First-principles data

Compound & Symmetry & System & Theory & Result \\
\hline
BaCa2OSb2Sr & No. 107 & - & r²SCAN+rVV10 & Ba c-axis RMS displacement at 298 K 0.104 Å; Ba RMS displacement ⊥ c at 298 K 0.095 Å; Sr c-axis RMS displacement at 298 K 0.102 Å; Sr RMS displacement ⊥ c at 298 K 0.101 Å; Ca c-axis RMS displacement at 298 K 0.099 Å; Ca RMS displacement ⊥ c at 298 K 0.092 Å \\
Br10PdY6 & No. 2 & at 300 K & r²SCAN+rVV10 & median free path ℓ of the phonons that carry heat 28 nm; thermal-conductivity-weighted median phonon group velocity 1.6 km s⁻¹; thermal-conductivity-weighted median phonon lifetime 15 ps \\